TeS2 (P6_3/mmc) was studied in rev-vdW-DF2, where its relative total energy (P212121 phase taken as zero) equals 114.5 meV/atom.
Within LAK, UO3 (Pm-3m) (remark: doubtful: it includes the strain energy of another functional's geometry) is found to have a relative total energy (P212121 phase taken as zero) of -47.61 meV/atom.